{"formula": "Cu4Si2Se5S", "sg": "Cm", "xc": "MS2", "remark": "doubtful: it includes the strain energy of another functional's geometry", "E_f [eV per atom]": -0.23}
{"formula": "bismuth sulfide", "sg": "P-1, #2", "xc": "HSE06", "calculated largest eigenvalue gap in the neighborhood of the Fermi level [eV]": 1.243, "calculated highest occupied to lowest unoccupied eigenvalue gap [eV]": 1.243, "measured": "Bi2S3 (Pnma): band gap 1.3 eV (direct)"}
{"formula": "MnPt7Ge2", "sg": "I4/mmm, #139", "xc": "MACE-MPA-0 (machine-learned potential)", "remark": "without LO-TO splitting", "top zone-centre optical mode [cm^-1]": 242}
{"formula": "Y2RhPd", "sg": "I4/mmm", "xc": "PET-MAD-S 1.6 (machine-learned potential)", "bulk modulus B [GPa]": 90}
{"formula": "Sc4SiTe3", "sg": "P2/c, #13", "xc": "HSE06", "density of states within about 0.4 eV of the Fermi energy [states/eV per atom]": 0.355}
{"formula": "IrCuZnGa(100) slab", "sg": "I-4m2, #119", "case": "3.8-Å-thick slab", "xc": "HSE12", "remark": "doubtful: it includes the strain energy of another functional's geometry", "surface energy per unit area [J/m^2]": 1.30}
{"formula": "BaMgAg2In2", "sg": "P-3m1", "xc": "PBEsol", "E_f [eV per atom]": -0.30}
{"formula": "CaAgRhH6", "sg": "F-43m", "case": "Ir substituting for Rh, 1 in 4", "xc": "PET-OMat-S (machine-learned potential)", "energy of substitution [eV]": -0.43}
{"formula": "LaSc2Ga2(100) slab", "sg": "I4/mmm, #139", "case": "8.8-Å-thick slab", "xc": "r2SCAN", "density of states within about 0.2 eV of the Fermi energy [states/eV per atom]": 1.046}
{"formula": "MgHgS2", "case": "thin film exposing the (010) face, film thickness ~9 Å, plane indexed on the ordered lattice, Pb replacing the outermost Hg atoms", "xc": "HSE06", "IP [eV]": 6.86}
{"formula": "Rh2PtAl4", "sg": "C2/m, #12", "xc": "PBEsol", "density of states within about 0.4 eV of the Fermi energy [states/eV per atom]": 0.286}
{"formula": "CaIr2In7(100) slab", "sg": "I4/mmm, #139", "case": "9.1-Å-thick slab", "xc": "HSE06", "remark": "doubtful: it includes the strain energy of another functional's geometry", "surface energy per unit area [J/m^2]": 0.87}
{"formula": "Ti4WAl2C3", "sg": "R3m", "case": "neutral Ti vacancy (site 4 of 4), 40-atom cell", "xc": "HSE06", "density of states within about 0.4 eV of the Fermi energy [states/eV per atom]": 0.287}
{"formula": "D019 Mg3Y", "case": "H(i)^{×}, supercell size: 24 atoms", "xc": "HSEsol", "density of states within about 0.4 eV of the Fermi energy [states/eV per atom]": 0.563}
{"formula": "In4Sn5", "sg": "C2/m", "xc": "HSEsol", "density of states within about 0.2 eV of the Fermi energy [states/eV per atom]": 0.415}
{"formula": "AuAl", "sg": "Cmcm, #63", "case": "Cd(Al), substituted fraction x = 1/12", "xc": "r2SCAN", "density of states within about 0.4 eV of the Fermi energy [states/eV per atom]": 0.250}
{"formula": "Sr6MgAg(100) slab", "sg": "I4/mmm, #139", "case": "11.4-Å-thick slab", "xc": "r2SCAN", "calculated energy band gap [eV]": 0.00}
{"formula": "Sr3Mn2O7", "sg": "I4/mmm, #139", "case": "V(O)^{×} (site 2 of 3), 48-atom supercell, elemental reference states", "xc": "r2SCAN", "remark": "not the ground state", "ΔEf [eV]": 3.08}
{"formula": "SnF3(001) slab", "sg": "Fm-3m, #225", "case": "4.3-Å-thick slab", "xc": "HSEsol", "calculated energy band gap [eV]": 4.64}
{"formula": "Mo3RuIrPt", "sg": "Amm2", "case": "neutral Ru-on-Pt antisite (site 1 of 2), 36-atom cell, from the pure elements", "xc": "PBEsol", "ΔEf [eV]": 0.42}
{"formula": "Sr2Bi2O2Te3", "sg": "C2/m, #12", "xc": "PBEsol", "elastic Debye temperature θD [K]": 183.1}
{"formula": "Cd6S2Se3Te", "sg": "P31m, #157", "case": "V(Cd)^{×} (next to 2 S, 1 Se and 1 Te), supercell size: 36 atoms", "xc": "r2SCAN", "mean outward displacement of first-shell atoms from the defect site [Å]": -0.093, "maximum displacement of a host atom from its unrelaxed position [Å]": 0.249}
{"formula": "Sn4S5(001) slab", "sg": "I4/m, #87", "case": "11.1-Å-thick slab", "xc": "PBEsol", "surface energy per unit area [J/m^2]": 0.25}
{"formula": "Ti3Ni2", "sg": "P4/mmm, #123", "xc": "PET-MAD-S 1.6 (machine-learned potential)", "average volume per atom [Å3/atom]": 14.1}